Computed values

| compound | system | functional | remark | result |
|---|---|---|---|---|
| baddeleyite-type hafnium oxide | (Al_{Hf} + Va_{O}) complex, O site surrounded by 3 Hf atoms averaging 2.08 Å away, m_tot(q = +1) = 0 μB, m_tot(q = 0) = 1 μB | r2SCAN | the host also self-traps holes; such values missed their lab check | free-to-bound emission linewidth at 0 K (hole capture in charge state 0) 0.49 eV |
| 4H-silicon carbide | (Mg_{Si} + Mg_{Si}) complex, kk configuration on Si sites, total magnetic moment 2 μ_B for q = -2 and 1 μ_B for q = -3 | r2SCAN | the spin is unsure; the pair isn't bound at some charges; such values missed their lab check | full width at half maximum of the emission band at 0 K for electron capture at charge -2 0.30 eV; free-to-bound emission linewidth at 0 K (hole capture in charge state -3) 0.27 eV |
| theta-alumina | point defect N_{O}, at the O site with 3 Al neighbors (average distance 1.79 Å), spin moment 1 μB in the 0 charge state and 0 μB in the -1 charge state, with the -1 charge state in a metastable structure | HSE06 | such values missed their lab check | full width at half maximum of the emission band at 0 K for electron capture at charge 0 0.75 eV; free-to-bound emission linewidth at 0 K (hole capture in charge state -1) 0.74 eV |